Calculated properties

tetragonal hafnium nickel silicide (HfNi₂Si₂) (space group I4/mmm) by PET-OMat-S (machine-learned potential) => energy of formation -0.76 eV/atom
(112̄0) rhombohedral MgSnSSe surface (space group R3m), d_slab = 5.9 Å by PET-OMAD-S (machine-learned potential) => surface energy 0.45 J/m2
orthorhombic ordered Zr₀.₅Ti₀.₅O₂ (space group Pmc2₁), V_O⁰ (next to 1 Ti and 2 Zr), supercell size: 24 atoms, reference: pure elements by DFT-LDA => defect formation energy 6.05 eV
L12 Fe₃Pt (space group Pm3̄m), Pb_Pt, substitution level 1/8 by optB86b-vdW => density of states within about 0.4 eV of the Fermi level 1.163 states/eV per atom, spin polarisation near the Fermi level -29.03 %, net spin moment of the cell 61.89 μB, largest spin moment on one atom 2.490 μB
face-centered cubic platinum, Ga_Pt, substitution level 1/27 by GGA-PBE => lattice constant a 3.962 Å, mean distance from the doped site to its 12 nearest neighbours 2.773 Å, change in volume per atom -0.293 %
orthorhombic titanium zirconium niobium oxide (Ti₂ZrNbO₈) (space group C222) by GGA-PBE => volume 12.9 Å³/atom
hexagonal zirconium molybdenum nitride (ZrMoN₂) (space group P6̄m2) by GGA-PBEsol => lowest optical phonon at the zone centre (negative if imaginary) 174.3 cm⁻¹
rhombohedral cadmium tin telluride (CdSnTe₂) (space group R3̄m), (112̄0) face, d_slab = 4.4 Å by optB86b-vdW (remark: doubtful: it includes the strain energy of another functional's geometry) => surface energy 0.31 J/m2
monoclinic Ni₃In₂Bi₂ intermetallic (space group C2/m), (001) face, d_slab = 5.1 Å by GGA-PBEsol => work function 4.20 eV
rock-salt YSb (space group Fm-3m), (001) surface, 12.2 Å film by r2SCAN+rVV10 => density of states within about 0.2 eV of the Fermi level 0.087 states/eV per atom
cubic Al (aluminum) (space group Fm3̄m) by GGA-PBEsol => density of states within about 0.4 eV of the Fermi level 0.391 states/eV per atom
trigonal ordered Sn₀.₅Si₀.₅C (space group P3m1), V_C⁰ (site 5 of 6), supercell size: 36 atoms, reference: pure elements by DFT-LDA (remark: doubtful: it includes the strain energy of another functional's geometry) => defect formation energy 2.63 eV
NiCuAl (space group P3m1) by GGA-PBEsol => density of states within about 0.4 eV of the Fermi level 0.601 states/eV per atom
InGa5N6 (space group R3), Ni substituting for Ga (site 3 of 3), 1 in 10 by GGA-PBEsol => lattice constant a 5.602 Å, lattice constant c 15.81 Å, mean distance from the doped site to its 4 nearest neighbours 1.934 Å, change in volume per atom -0.375 %
(110) B19 TiAu surface (space group Pmma), d_slab = 4.9 Å by GGA-PBEsol => work function 4.70 eV
tetragonal Y₂AsBr₃ (space group P4/mmm), Se_As, substitution level 1/4 by DFT-LDA => density of states within about 0.4 eV of the Fermi level 0.208 states/eV per atom